Simulation summary

Crystal & Space group & Case & Method & Remark & Result \\
\hline
Be1 Cd4 Te5 & I-4 & - & DFT-HSE06 & - & calculated direct band gap 1.91 eV; calculated electronic band gap Eg with SOC included 1.61 eV \\
Bi7 Rh1 S48 Sb24 & Cm & - & r2SCAN+rVV10 & with spin-orbit coupling & energy above the convex hull of competing phases 41 meV/atom \\
(0 0 1)-oriented Pr1 S3 Sc1 surface & Pnma & - & DFT-r2SCAN & - & γ_surf 0.81 J/m2 \\
ScIn3N4 & Cm & (11-1) surface & HSE06, as a correction to r2SCAN+rVV10 & from the mean of two faces 0.8 eV apart & HSE06 ionization potential of the most stable surface 5.47 eV; electron affinity χ calculated with HSE06 3.74 eV \\
C1 Ga2 N1 V4 & P-3m1 & - & DFT-r2SCAN & - & modulus of rigidity (G) 125 GPa; modulus of elasticity 309 GPa \\
(0 0 1)-oriented Ba3 O7 Ru2 surface & I4/mmm & - & DFT-r2SCAN & - & γ_surf 0.44 J/m2 \\
P2 Te3 & R-3m & - & DFT-HSE06 & - & calculated direct band gap 0.36 eV \\
Ta4CoC2 & Cmcm & (130) surface & DFT-r2SCAN & on (130), with the saddle 0.66 eV below the gas & r2SCAN H2O(g) dissociative chemisorption barrier 0.00 eV \\
(1 1 2)-oriented In3 Sb1 Se2 surface & I4/mmm & - & r2SCAN+rVV10 & - & workfunction 4.28 eV \\
CsSbI4 & C2/c & (100) surface & r2SCAN+rVV10 & - & γ_surf 0.16 J/m2 \\
(1 0 0)-oriented Ge4 Sc5 surface & Cmce & - & DFT-r2SCAN & - & γ_surf 1.22 J/m2 \\
RbNdTe2 & R-3m & - & r2SCAN+rVV10 & - & heat of formation -1.67 eV/atom \\
Cd1 P1 Sb1 & Pna2_1 & - & r2SCAN+rVV10 & - & heat of formation -0.03 eV/atom \\
Cu1 Na1 Te1 & P4/nmm & - & r2SCAN+rVV10 & - & density 5.37 g/cm3; energy above the convex hull of competing phases 28 meV/atom; cohesive energy of the solid 3.15 eV/atom \\
Ag2 Hg1 S1 Se3 Si1 & Cm & - & DFT-HSE06 & - & heat of formation -0.38 eV/atom \\
Ba1 C1 O3 & R3m & - & DFT-r2SCAN & - & self-trapped hole level depth 1.77 eV; self-trapping energy EST of a hole 0.713 eV \\
Ba2 Mg6 Si3 & C2/m & - & DFT-r2SCAN & - & bulk elastic modulus 33 GPa \\
(1 1 2)-oriented tetragonal LaPt2Ge2 surface & - & - & r2SCAN+rVV10 & - & workfunction 3.98 eV \\
Ca2 Ge3 Pd9 & C2/c & - & DFT-r2SCAN & - & modulus of rigidity (G) 33 GPa; modulus of elasticity 92 GPa \\
Sr8ZnMn3Ge8O4S24 & I-4 & - & DFT-r2SCAN & - & volume 23.4 Å³/atom \\
Mg6AgTl & P-6m2 & - & DFT-r2SCAN & - & heat of formation -0.07 eV/atom \\
Ag4 Au4 Ba3 & Immm & - & DFT-r2SCAN & - & volume 25.9 Å³/atom \\
(0 1 0)-oriented Mn1 Si2 Y1 surface & Cmcm & - & r2SCAN+rVV10 & - & γ_surf 1.54 J/m2 \\
rock-salt ScS & Fm-3m & - & DFT-PBEsol & - & modulus of rigidity (G) 59 GPa; modulus of elasticity 151 GPa \\